r2SCAN+U run on BaSrMn2O5 [P4/mmm] finished: magnetization M = 0.00 Bohr magnetons per atom
r2SCAN+U+rVV10 run on Tl₂MnI₂Br₂ [C2/m, no. 12] finished: magnetization M = 0.00 Bohr magnetons per atom
r2SCAN+U run on K₂Co₃O₆ [C2, no. 5] finished: magnetization M = 0.00 Bohr magnetons per atom
r2SCAN run on HfRhIn [P-62m, no. 189] finished: magnetization M = 0.03 Bohr magnetons per atom
r2SCAN+rVV10 run on TlPdUSe₃ [Cmcm, no. 63] finished: magnetization M = 0.00 Bohr magnetons per atom
r2SCAN run on LiSr₂Co₂N₃ [C2/c, no. 15] finished: magnetization M = 0.00 Bohr magnetons per atom
r2SCAN+rVV10 run on KCeMnTe3 [Cmcm] finished: magnetization M = 0.00 Bohr magnetons per atom
r2SCAN run on V₆PtAl₅ [Immm, no. 71] finished: magnetization M = 0.00 Bohr magnetons per atom